Computed values

Compound; Case; Functional; Remark; per-atom dissociation energy of the supported cluster into isolated adatoms [eV]
Mg_6 cluster on the bare buckled-dimer Si(100) surface in its p(2×2) cell; lowest-energy structure found, unreacted with the surface; HSE06+D3(BJ)//r²SCAN+rVV10; "the same calculation in r2SCAN+rVV10 missed its lab check; may include a change of the surface itself; the program warned about an electronic state"; 0.06